Simulation summary

Crystal	Case	Theory	Remark	Lower limit of log10 of the uptake rate on Mo(110) over that on TiO2 (550 °C)	Upper limit of log10 of the uptake rate on Mo(110) over that on TiO2 (550 °C)
bare Mo(110) versus amorphous TiO2 with 4.1 OH per nm²	initial uptake of MoO2Cl2 after the inhibitor butanal (100 Pa; a layer with a one-molecule gap in each cell wherever it stays), precursor at 10 Pa	transition-state theory on rev-vdW-DF2//r2SCAN+rVV10 (no better than guessing on published processes)	this method missed its lab check on sticking probabilities; first steps on ideal surfaces, not a film's selectivity; one patch of a glass that a learned potential made; the limits are for a further step that takes 1 s or no time; this approach missed its lab check on selectivity; uptake on Mo(110) is rough; uptake on TiO2 is rough	-0.8	1.1